Crystal & Symmetry & Case & Method & Remark & Result \\
\hline
BeGeN₂(010) & Pna2₁ & 14.8-Å-thick slab & LDA & doubtful: it includes the strain energy of another functional's geometry & specific surface energy 2.5 J/m^2 \\
FeNi₃P₂ & C2/c & - & PBEsol & doubtful: it relaxed to a cell whose proportions differ from the given one's by over 8% & density of states within about 0.4 eV of the Fermi energy 0.480 states/eV per atom; G_H 60.76 GPa; Hill-averaged Young's modulus 166.6 GPa; Voigt-Reuss-Hill Poisson ratio ν_VRH 0.371; polycrystalline P-wave velocity 6.324 km s⁻¹; v_t (polycrystal) 2.864 km s⁻¹ \\